Calculated properties

Crystal, Space group, Theory, Result, lab value
HfRe3CoIr3, "P-6m2, #187", r2SCAN meta-GGA, crystallographic density D_x 19.44 g/cm³; energy relative to competing phases 403 meV/atom; energy of cohesion 6.95 eV atom⁻¹; electronic density of states at the Fermi level N(E_F) 0.78 per eV per atom, -
LuBO3, "P63/m, #176", r2SCAN meta-GGA, crystallographic density D_x 7.63 g/cm³; energy relative to competing phases 182 meV/atom; energy of cohesion 6.96 eV atom⁻¹, LuBO3 (phase not stated): density = 6.9 g/cm³
CrB-type YSi, "Cmcm, #63", r2SCAN meta-GGA, crystallographic density D_x 4.47 g/cm³; energy relative to competing phases -77 meV/atom; energy of cohesion 5.29 eV atom⁻¹; electronic density of states at the Fermi level N(E_F) 0.48 per eV per atom, density = 4.53 g/cm³ (X-ray)
Ta4CN, P21/c, r2SCAN+rVV10, crystallographic density D_x 15.47 g/cm³; energy relative to competing phases 26 meV/atom; energy of cohesion 8.53 eV atom⁻¹; electronic density of states at the Fermi level N(E_F) 0.33 per eV per atom, -
TmNi2RuBe2, "Cmmm, #65", r2SCAN meta-GGA, crystallographic density D_x 8.96 g/cm³; energy relative to competing phases 23 meV/atom; electronic density of states at the Fermi level N(E_F) 0.52 per eV per atom, -
Ca2BiScO6, P21/c, r2SCAN meta-GGA, crystallographic density D_x 5.56 g/cm³; energy of cohesion 5.44 eV atom⁻¹, -
Na3CuTa4O12, P42/nmc, r2SCAN meta-GGA, crystallographic density D_x 7.64 g/cm³; energy relative to competing phases 35 meV/atom, -
Ca2PbO4, "Pbam, #55", r2SCAN meta-GGA, crystallographic density D_x 6.04 g/cm³; energy relative to competing phases -41 meV/atom; energy of cohesion 4.98 eV atom⁻¹, -